Calculated properties

InGaZnO4 (space group R3m) doped with 1.4×10²¹ cm⁻³ Te on 11.1% of the Ga sites, crystal with Ga and Zn in separate layers, periodic array of neutral dopants, at the undoped r2SCAN lattice, site symmetry m, no spin-orbit coupling / HSE06 on r2SCAN geometries (remark: not checked against measurements; another form is close in energy, and other methods may prefer it) / calculated mean energy of the majority-spin Te p level in the gap relative to the VBM: 2.04 eV / calculated E − EV at the bottom of the majority-spin Te p gap level: 2.03 eV / calculated upper edge of the majority-spin tellurium p level in the band gap above the valence-band maximum: 2.06 eV / in-gap Te p-level filling (majority spin): 100 % / share on Te of the majority-spin Te p level in the gap: 53 %